Simulation summary

## Hf4ZrS10 (space group C2/m)
SevenNet-0+D3(BJ) (machine-learned potential) results
remark: without LO-TO splitting
maximum zone-center phonon frequency (no LO-TO splitting): 339 cm⁻¹

## hafnium silicide Hf3Si2 (space group P4/mbm), neutral hafnium vacancy defect (6-fold site), 30-atom cell, Hf-rich
DFT-r2SCAN results
E_f: 4.10 eV